Calculated properties

the gas-phase ligand exchange Zr(N(CH3)2)4 + Si2H6 → ZrH(N(CH3)2)3 + CH3N(CH3)SiH2SiH3 by ωB97X-D3(BJ) => Zr-H distance (new bond in the first product) 1.90 Å, Zr-H Mayer bond order (new bond in the first product) 0.96, Hirshfeld charge on the Zr in the first product 0.57 e, Si-N distance (new bond in the second product) 1.72 Å, Si-N Mayer bond order (new bond in the second product) 1.12, Hirshfeld charge on the Si at the reaction site in the second product 0.26 e
As-vacancy defect near the interface of pseudomorphically strained In0.5Ga0.5As on InP(001), 9.6 Å into the In0.5Ga0.5As from interface 2, at a site bonded to 2 Ga + 2 In, Fermi level at the VBM of In0.5Ga0.5As, against grey As by HSE (remark: one site in one model; not converged with the cell's size; not checked against measurements) => formation energy (charge -1) 3.56 eV
the third transition state in the aqueous cleavage of the Si-Ge bond of Si(GeH3)(OH)F-GeH3 (a cluster model of SiGe) by F⁻, 3 further explicit waters, etchant at 1 mol/L, associative path; at this point: H transfer by ωB97M-V/SMD//B3LYP-D4 => intrinsic atomic orbital charge on the central Si 1.63 e, intrinsic atomic orbital charge on the leaving Ge -0.19 e
wurtzite GaN (P63mc), Cd on Ga's site next to P on N's site, charge 0, spin 1/2, about Cs symmetry, nucleus: Ga with 4 N at 1.92 to 1.96 Å, 5.04 Å from the atom with the most spin, mean of 2 alike by r²SCAN on HSE06 geometries => quadrupole coupling eQVzz/h of ⁶⁹Ga 8.73 MHz, net spin on the atom (in its Voronoi cell) 0.004 electrons